Crystal; Symmetry; System; measured; Method; WF [eV]
(100)-oriented tetragonal MoWAl surface; I4mm, #107; 8.1 Å thick; -; PBEsol; 4.17
In3Ni2; -; (0001) slab, approx. thickness 11 Å, Si instead of the outermost In; -; PBEsol; 5.02
(0001)-oriented Te-I surface; -; 9.9 Å thick; Te (A8, P3121): work function 4.76 eV (photoelectric); HSE06; 4.67
(010)-oriented orthorhombic W3Ta2 surface; Fmmm, #69; 4.6 Å thick; -; PBEsol; 4.75
orthorhombic CuSe; Pmmn, #59; two-dimensional crystal, 1L nanosheet; -; PBE+D3(BJ); 4.87
Ta5NbN6; P-62m; (10-10) surface, 9.0 Å film; -; r²SCAN; 4.64
(111)-oriented fcc Cu surface; -; 8.4 Å thick; work function 4.86 eV (single crystal, (111) face, photoelectric); PBE; 4.79
NiFeB2; -; (010) slab, ~7 Å thick, indexed on the ordered crystal's axes; -; PBE+rVV10L; 4.78
(100)-oriented orthorhombic NiIrSi2 surface; Pmn21, #31; 7.0 Å thick; -; LDA; 4.89
Ti2VMoN2; Imm2; (100) surface, 4.0 Å film; -; LDA; 3.82
(11-20)-oriented trigonal Al2YSi2 surface; P-3m1, #164; 8.4 Å thick; -; WC; 4.02
VNbS4; Cmmm; (010) surface, 12.4 Å film; -; vdW-DF-cx; 5.26